Simulation summary

formula	symmetry	theory	result
TiVAs	Pnma	r2SCAN	average volume per atom 14.7 Å3/atom
SrCoOSe	P63mc	r2SCAN	total magnetic moment per atom 0.00 μ_B/atom
Sr₂N	P3̄m1	r2SCAN+rVV10	product of resistivity and electron mean free path along the least favourable axis 251 ×10⁻¹⁶ Ω m²
AgZn2GaO4	I-42m	r2SCAN	4d orbital population per Ag atom (occupied states) 9.9; barycentre of the filled part of the Ag 4d band referenced to the valence band edge Ev -1.72 eV; 3d orbital population per Zn atom (occupied states) 9.9; barycentre of the filled part of the Zn 3d band referenced to the valence band edge Ev -5.12 eV; 4s orbital population per Ga atom (occupied states) 0.5; barycentre of the filled part of the Ga 4s band referenced to the valence band edge Ev -6.40 eV